Computed values

Compound; Case; Theory; z(17.08 fs) − z(0) for GaCl [Å]; z(36.2 fs) − z(0) for GaCl [Å]; z(57.67 fs) − z(0) for GaCl [Å]; z(87.1 fs) − z(0) for GaCl [Å]; z(122.82 fs) − z(0) for GaCl [Å]; z(185.34 fs) − z(0) for GaCl [Å]
initially clean GaAs(110) surface with Cl added to a coverage of 1.5 × 10¹⁴ cm⁻²; recoil ejection of GaCl from the surface, kick along the outward normal to the group GaCl as a whole, which has 3 Ga-As bonds to the surface and whose Ga lies 1.79 Å below the highest atom, 1.35 nm² cell at 0 K, one trajectory after a recoil of 5.022 eV; r²SCAN molecular dynamics; 0.510; 1.02; 1.51; 2.04; 2.51; 3.00